Computed values

compound & space group & system & method & result \\
\hline
CaMg$_{5}$P$_{4}$ & P$\bar{3}$m1 & +2.4% biaxial strain in the (0001) plane, other dimensions held & r²SCAN+D3(BJ)-ATM & mean electronic relative permittivity 7.478; long-wavelength refractive index (mean over directions) 2.735; birefringence (extraordinary less ordinary index) 0.058 \\
Sc$_{2}$GeTe & P6$_{3}$/mmc & - & DFT-r2SCAN & lattice constant a 4.019 Å; lattice constant c 13.38 Å; density 5.146 g/cm³; mean distance to the nearest neighbour 2.800 Å \\